Simulation summary

[rev-vdW-DF2] Al(acac)(CH3)2 adsorbed on Mo(111), acac: acetylacetonate: longest Al-C bond length in the adsorbate = 2.17 Å